DFT results

[r2SCAN+SOC] barium aluminum carbide BaAl2C2 (P-3m1, trigonal): D(E) averaged from about 0.2 eV below to about 0.2 eV above EF = 0.169 states/eV per atom
[r2SCAN+SOC] zirconium disilicide (Cmcm, orthorhombic): D(E) averaged from about 0.2 eV below to about 0.2 eV above EF = 0.223 states/eV per atom
[DFT (LDA)] intermetallic ZrRhPdAu (Pmmm, orthorhombic), -1.6% [010] uniaxial strain: D(E) averaged from about 0.2 eV below to about 0.2 eV above EF = 0.186 states/eV per atom, average Fermi velocity = 3.629 10⁵ m/s
[DFT (r2SCAN)] yttrium aluminum silicide Y2AlSi2 (Immm, orthorhombic), biaxially strained by +0.5% in the (001) plane: D(E) averaged from about 0.2 eV below to about 0.2 eV above EF = 0.458 states/eV per atom, E_strain = 0.564 meV per atom, direction-averaged in-plane stress σip (positive for tension) = 0.892 GPa
[DFT-PBEsol] intermetallic Au2Cu (I4/mmm, tetragonal): D(E) averaged from about 0.2 eV below to about 0.2 eV above EF = 0.269 states/eV per atom, average Fermi velocity = 10.50 10⁵ m/s, Drude ħω_p (rms average over x, y and z) = 8.158 eV, intraband plasma frequency ωp (E ∥ ab) = 8.151 eV, c-axis Drude plasma frequency = 8.172 eV, direction-averaged ρλ = 8.624 10⁻¹⁶ Ω m²
[vdW-DF] intermetallic IrCu (P4mm, tetragonal): D(E) averaged from about 0.2 eV below to about 0.2 eV above EF = 1.068 states/eV per atom
[vdW-DF-cx] intermetallic Sc3Ir2Ag (Cmmm, orthorhombic), lattice parameters set to Sc3Ir2Cu values: D(E) averaged from about 0.2 eV below to about 0.2 eV above EF = 0.533 states/eV per atom
[hybrid DFT (HSE06)] intermetallic MgYPdAg (F-43m, cubic): D(E) averaged from about 0.2 eV below to about 0.2 eV above EF = 0.581 states/eV per atom, average Fermi velocity = 7.329 10⁵ m/s